Calculated properties

MgCd5S4Se2 in Cm by WC -> hole mass (harmonic mean over directions) 0.358 m_e
Cs4K2Rb2Se3S in Fmm2 by GAM (remark: doubtful) -> hole mass (harmonic mean over directions) 2.534 m_e
Sr4PBiO in I4mm by PBEsol+D3 (remark: doubtful) -> hole mass (harmonic mean over directions) 0.282 m_e
SnPb5SiO8 in Imm2 by DFT (PBEsol) (remark: doubtful: two programs disagree under PBEsol) -> hole mass (harmonic mean over directions) 1.675 m_e
In3Al2P2As3 in R3m by DFT (PBEsol) -> hole mass (harmonic mean over directions) 0.124 m_e, shear modulus (Hill average) 32.88 GPa, Young's modulus (Hill average) 84.59 GPa, elastic constant C11 116.0 GPa, elastic constant C12 43.85 GPa
AlSbF6 in C2/m by DFT (PBEsol) (remark: doubtful) -> hole mass (harmonic mean over directions) 3.237 m_e
Sr4BaO5 in I4/mmm by DFT (PBEsol) -> hole mass (harmonic mean over directions) 0.832 m_e, shear modulus (Hill average) 52.16 GPa, Young's modulus (Hill average) 130.8 GPa, elastic constant C11 157.5 GPa, elastic constant C12 60.72 GPa
Ag4LiI5 in R-3m by DFT (PBEsol) (remark: doubtful) -> hole mass (harmonic mean over directions) 0.698 m_e
ZnInAlSe3Te in P1 by r2SCAN meta-GGA -> hole mass (harmonic mean over directions) 0.333 m_e
Al4PN3 in Pm-3m by DFT-LDA -> hole mass (harmonic mean over directions) 0.435 m_e, shear modulus (Hill average) 167.8 GPa, Young's modulus (Hill average) 390.6 GPa, highest zone-centre vibration of the computed cell 707.8 cm⁻¹, Poisson's ratio (Hill average) 0.164, longitudinal speed of sound in a polycrystal 10.60 km/s
Be3ZnSeTe3 in Pm by BEEF-vdW -> hole mass (harmonic mean over directions) 0.293 m_e
RbKCa2Sb2 in P4mm by r2SCAN meta-GGA (remark: doubtful) -> hole mass (harmonic mean over directions) 2.467 m_e
CdAl2GeSbAs3 in Cm by DFT (PBEsol) -> hole mass (harmonic mean over directions) 0.123 m_e, shear modulus (Hill average) 31.33 GPa, Young's modulus (Hill average) 80.40 GPa, highest zone-centre vibration of the computed cell 340.1 cm⁻¹, Poisson's ratio (Hill average) 0.283, longitudinal speed of sound in a polycrystal 4.638 km/s
RbMgAs in P4/nmm by DFT (PBEsol) -> hole mass (harmonic mean over directions) 0.591 m_e, shear modulus (Hill average) 17.48 GPa, Young's modulus (Hill average) 42.74 GPa, elastic constant C11 64.91 GPa, elastic constant C12 8.47 GPa
CaGeF6 in R-3m by DFT-LDA -> hole mass (harmonic mean over directions) 2.535 m_e
Na4H4TeS3 in Cm by DFT-LDA -> hole mass (harmonic mean over directions) 0.957 m_e
Si5Sn in I-4m2 by WC (remark: doubtful: the gap is so narrow that the bands may be inverted) -> hole mass (harmonic mean over directions) 0.183 m_e
Pb4SnSe5 in C2/m by r2SCAN meta-GGA (remark: doubtful) -> hole mass (harmonic mean over directions) 0.111 m_e
cubic Rb2GeF6 by r2SCAN meta-GGA (remark: doubtful) -> hole mass (harmonic mean over directions) 7.116 m_e
SnGe3S8 in P1 by r2SCAN meta-GGA (remark: doubtful: two programs disagree under PBEsol) -> hole mass (harmonic mean over directions) 1.851 m_e
Sr2HgMoO6 in I4/m by r2SCAN meta-GGA (remark: doubtful) -> hole mass (harmonic mean over directions) 2.443 m_e
CaSeO4 in Pmn2_1 by r2SCAN meta-GGA -> hole mass (harmonic mean over directions) 2.634 m_e
MgSn2S2Se in I4/mmm by DFT-LDA -> hole mass (harmonic mean over directions) 0.165 m_e, median energy of the optical transitions 2.681 eV
LiAg2NbSe4 in P-42m by r2SCAN meta-GGA -> hole mass (harmonic mean over directions) 0.725 m_e
PbCd2Se3 in P3m1 by r2SCAN meta-GGA -> hole mass (harmonic mean over directions) 0.997 m_e
ScAgSe2 in C2/m by DFT (PBEsol) -> hole mass (harmonic mean over directions) 0.287 m_e, shear modulus (Hill average) 23.20 GPa, Young's modulus (Hill average) 60.79 GPa, highest zone-centre vibration of the computed cell 258.1 cm⁻¹, Poisson's ratio (Hill average) 0.310, longitudinal speed of sound in a polycrystal 3.828 km/s
FrScSe2 in R-3m by r2SCAN+D3(BJ)-ATM -> hole mass (harmonic mean over directions) 0.430 m_e
NaLaIn2Br6 in R3 by DFT (PBEsol) -> hole mass (harmonic mean over directions) 2.606 m_e, shear modulus (Hill average) 3.85 GPa, Young's modulus (Hill average) 10.62 GPa, elastic constant C11 24.15 GPa, elastic constant C12 18.04 GPa
RbLiCl2 in P4/nmm by r2SCAN+D3(BJ) (remark: doubtful) -> hole mass (harmonic mean over directions) 1.058 m_e
ScCu3In2O6 in P-3m1 by AK13 (remark: doubtful) -> hole mass (harmonic mean over directions) 4.934 m_e
SrCaAl2Si2O8F2 in C2 by mBEEF -> hole mass (harmonic mean over directions) 3.236 m_e
InAsS3 in C2/m by r2SCAN+D3(BJ) (remark: doubtful) -> hole mass (harmonic mean over directions) 0.672 m_e